Simulation summary

Q: What does r2SCAN+rVV10 give for Ta-doped 180° (010) domain wall (Ta on the Hf site) in the polar orthorhombic Pca2_1 phase of Hf0.5Zr0.5O2 (tetragonal distortion pattern retained, polar layers in registry, alternating (001) cation planes, q = +1, defect at fractional coordinates (0, 0, 0) of the nonpolar parent, 53 Å² of wall per defect)?
A: The smallest Ta bond length, most stable domain-wall configuration is 1.92 angstrom, the Ta Bader charge at the energetically favored wall site is 3.05 e, the distance from Ta to its nearest bonded neighbor in the preferred domain is 1.92 angstrom and the q_Bader(Ta) in the preferred domain is 3.04 e.

Task: estimate the r2SCAN+rVV10 result for Ta-doped 180° (010) domain wall (Ta on the Hf site) in the polar orthorhombic Pca2_1 phase of HfO2 (Pbca-like wall, tetragonal mode reversed, polar layers in registry, charge state +1, defect at (0, 0, 0) in the nonpolar parent cell, one defect per 53 Å² of wall).
Answer: smallest Ta bond length, most stable domain-wall configuration 1.92 angstrom, Ta Bader charge at the energetically favored wall site 3.05 e, distance from Ta to its nearest bonded neighbor in the preferred domain 1.92 angstrom and q_Bader(Ta) in the preferred domain 3.05 e

Q: What does r2SCAN+rVV10 give for Ta dopant on the Ga sublattice at the (10-10)-plane 180° domain wall in wurtzite GaN (zigzag inversion domain boundary (IDB*), charge state q = +2, one defect per 99 Å² of wall)?
A: The smallest Ta bond length, most stable domain-wall configuration is 1.93 angstrom, the Ta Bader charge at the energetically favored wall site is 2.53 e, the distance from Ta to its nearest bonded neighbor in the preferred domain is 1.94 angstrom and the q_Bader(Ta) in the preferred domain is 2.53 e.

Q: What does r2SCAN+rVV10 give for Ta in place of Hf paired with N in place of O at the 180° domain wall on (010) in polar orthorhombic (Pca21) Hf0.5Zr0.5O2 (with the tetragonal pattern reversed and the polar layers in register, which is locally Pbca, cations ordered in planes that alternate along c, charge 0, defect at (0, 0, 0) and (0.25, -0.25, -0.25) of the non-polar parent's cell, 3-fold O site, one defect per 53 Å² of wall)?
A: The smallest Ta bond length, most stable domain-wall configuration is 1.92 angstrom, the Ta Bader charge at the energetically favored wall site is 2.92 e, the smallest N bond length, most stable domain-wall configuration is 1.92 angstrom, the N Bader charge at the energetically favored wall site is -1.59 e, the distance from Ta to its nearest bonded neighbor in the preferred domain is 1.92 angstrom and the q_Bader(Ta) in the preferred domain is 2.92 e.